Simulation summary

compound, symmetry, system, method, result
S₂SbSc₄, Cmcm, -, r2SCAN, density 4.25 g/cm³; energy above competing phases 16 meV/atom; cohesive energy 5.09 eV/atom; states at Fermi level 0.37 per eV per atom
NaPd₆Ta, Pmmn, (0 0 1)-oriented surface, r2SCAN, work function 3.6 eV
CoTe, P4/nmm, -, r2SCAN+rVV10, net magnetic moment 0.0 μB per atom
KIn(CO₃)(OH)₂, Cmcm, -, r2SCAN+rVV10, formation energy -1.6 eV per atom
Ca₂₄O₃₂PoSn₃, Pm3̄m, -, r2SCAN, bulk modulus 106 GPa
AlBeLiMgTe₄, I4̄, -, r2SCAN+rVV10, density 4.21 g/cm³; energy above competing phases 20 meV/atom; cohesive energy 3.39 eV/atom
Sr3Cu2Sn2P4, R-3m, -, "r2SCAN+rVV10, with faces that a learned potential relaxed and DFT didn't", "formation energy of a 5 nm particle, from slabs that a learned potential relaxed and DFT didn't -0.689 eV per atom"
NiPdP4, P21/c, -, r2SCAN+rVV10, formation energy -0.4 eV per atom